Q: What does LAK on r2SCAN+rVV10 geometries give for Ru-doped 2H-WS2 (P63/mmc) with 4.17% of W sites substituted (7.7×10²⁰ cm⁻³) (bulk van der Waals crystal, ordered neutral dopants, lattice fixed at undoped-host r2SCAN+rVV10 values, mm2 (C2v) site, without spin-orbit coupling) (remark: not checked against measurements; another form is close in energy, and other methods may prefer it; the valence band edge is ill-defined)?
A: The calculated mean position of the second-lowest impurity band in the band gap with respect to the valence band top is 1.06 eV, the calculated minimum energy of the second-lowest defect band within the gap, measured from the valence-band edge is 0.80 eV, the calculated upper edge of the second-lowest dopant-induced band in the band gap above the valence-band maximum is 1.23 eV, the occupation fraction of the 2nd-lowest gap-state impurity band is 0.0 %, the share on Ru of the second-lowest impurity band in the gap is 31 % and the ruthenium-neighbour weight of the 2nd-lowest impurity band in the gap is 22 %.

Q: What does LAK on r2SCAN geometries give for MgZnO2 (Pmc21) with Zr on 12.5% of the Mg sites (2.6×10²¹ cm⁻³) (ordered alloy, periodic array of neutral dopants, at the undoped r2SCAN lattice, site symmetry m, no spin-orbit coupling) (remark: not checked against measurements; the host is distorted throughout the cell; another form is close in energy, and other methods may prefer it)?
A: The calculated mean position of the second-lowest impurity band in the band gap with respect to the valence band top is 3.11 eV, the calculated minimum energy of the second-lowest defect band within the gap, measured from the valence-band edge is 2.42 eV, the calculated upper edge of the second-lowest dopant-induced band in the band gap above the valence-band maximum is 3.33 eV, the occupation fraction of the 2nd-lowest gap-state impurity band is 100 %, the share on Zr of the second-lowest impurity band in the gap is 11 % and the zirconium-neighbour weight of the 2nd-lowest impurity band in the gap is 17 %.

Task: estimate the LAK on r2SCAN geometries result for heavily iodine-doped β-Ga2O3 (C2/m) with dopants occupying 5.56% of the oxygen sites (3.2×10²¹ atoms/cm³) (periodic neutral doping, site next to 3 Ga atoms (1 tetrahedral), host r2SCAN lattice, without spin-orbit coupling) (remark: not checked against measurements; the valence band edge is ill-defined).
Answer: calculated mean position of the second-lowest impurity band in the band gap with respect to the valence band top 0.54 eV, calculated minimum energy of the second-lowest defect band within the gap, measured from the valence-band edge 0.37 eV, calculated upper edge of the second-lowest dopant-induced band in the band gap above the valence-band maximum 0.85 eV, occupation fraction of the 2nd-lowest gap-state impurity band 100 %, share on I of the second-lowest impurity band in the gap 37 % and iodine-neighbour weight of the 2nd-lowest impurity band in the gap 5 %

Q: What does DFT-r2SCAN give for Bi-substituted GaN (P63mc, N-site dopant fraction 6.25%, dopant concentration 2.7×10²¹ cm⁻³) (periodic dopants in charge state q = 0, undoped lattice parameters from r2SCAN, w/o SOC) (remark: not checked against measurements; the doped cell is a semimetal)?
A: The calculated mean position of the second-lowest impurity band in the band gap with respect to the valence band top is 1.34 eV, the calculated minimum energy of the second-lowest defect band within the gap, measured from the valence-band edge is 1.01 eV, the calculated upper edge of the second-lowest dopant-induced band in the band gap above the valence-band maximum is 2.70 eV, the occupation fraction of the 2nd-lowest gap-state impurity band is 100 %, the share on Bi of the second-lowest impurity band in the gap is 34 % and the bismuth-neighbour weight of the 2nd-lowest impurity band in the gap is 22 %.